Computed values

derived from our DFT code (r²SCAN), and from the RPA on the lowest face (on RPBE's orbitals, with r²SCAN's relaxation) run on ScVRu2 (space group Fm-3m) finished: shear modulus × atomic spacing / surface energy (RPA) = 8.8
derived from our DFT code (r²SCAN), and from the RPA on the lowest face (on RPBE's orbitals, with r²SCAN's relaxation) run on ScNi (space group Cmcm) finished: shear modulus × atomic spacing / surface energy (RPA) = 5.5
derived from our DFT code (r²SCAN), and from the RPA on the lowest face (on RPBE's orbitals, with r²SCAN's relaxation) run on HfTaSi (space group I4/mmm) finished: shear modulus × atomic spacing / surface energy (RPA) = 8.6
derived from our DFT code (r²SCAN+rVV10), and from the RPA on the lowest face (on RPBE's orbitals, with r²SCAN+rVV10's relaxation) run on Ba2Bi (space group I4/mmm) finished: shear modulus × atomic spacing / surface energy (RPA) = 13.4
derived from our DFT code (r²SCAN), and from the RPA on the lowest face (on RPBE's orbitals, with r²SCAN's relaxation) run on LaSn (space group Cmcm) finished: shear modulus × atomic spacing / surface energy (RPA) = 12.1
derived from our DFT code (r²SCAN), and from the RPA on the lowest face (on RPBE's orbitals, with r²SCAN's relaxation) run on Cu2NiSi (space group P21/m) finished: shear modulus × atomic spacing / surface energy (RPA) = 7.6
derived from our DFT code (r²SCAN), and from the RPA on the lowest face (on RPBE's orbitals, with r²SCAN's relaxation) run on Ni2CuSi (space group I4/mmm) finished: shear modulus × atomic spacing / surface energy (RPA) = 7.3
derived from VASP (r²SCAN), and from the RPA on the lowest face (on RPBE's orbitals, with r²SCAN's relaxation) run on Ni6SnSb (space group Pmm2) finished: shear modulus × atomic spacing / surface energy (RPA) = 10.4